| Crystal | Symmetry | Case | Functional | Remark | Result |
|---|---|---|---|---|---|
| Sc$_{2}$BiSbTe$_{6}$ | Pm, monoclinic | - | r²SCAN+D3(BJ) | - | harmonic mean of the directional hole effective masses 0.569 m_0 |
| Mg$_{2}$Pt$_{9}$Ag | P4/mmm, tetragonal | - | r²SCAN | - | a-axis length 3.952 Å; c lattice constant 11.78 Å |
| Co$_{3}$CuAl$_{4}$ | P4/mmm, tetragonal | Ge$_{Al}$ (13-fold site), on 1 of 16 sublattice sites | HSE | doubtful: it includes the strain energy of another functional's geometry | substitutional energy -0.66 eV |
| Pd$_{5}$Zn(10$\bar{1}$0) slab | P$\bar{6}$2m, hexagonal | 12.3 Å thick film | r²SCAN | - | nearest-neighbor distance averaged over all atoms 2.666 Å; z$_{max}$ − z$_{min}$ of the slab's atomic positions 10.91 Å; shortest interatomic distance 2.603 Å |
| HfZrCN(11$\bar{2}$0) slab | P3m1, trigonal | 4.8 Å thick film | AM05 | - | workfunction 2.72 eV |
| BaBiAgSSe$_{2}$ | Cmcm, orthorhombic | - | GGA-PBEsol | - | calculated E$_{g}$ 1.29 eV |
| Ge$_{2}$N$_{2}$O | Cm, monoclinic | Ag$_{Ge}$, on 1 of 12 sublattice sites | r²SCAN | - | net μ$_{spin}$ per cell 1 Bohr magnetons; largest atomic spin magnetic moment 0.361 Bohr magnetons |
| IrPTe | P2$_{1}$3, cubic | P$_{Ir}^{0}$, relative to the pure elements, supercell of 24 atoms | LAK | doubtful: it includes the strain energy of another functional's geometry | defect formation energy 4.12 eV |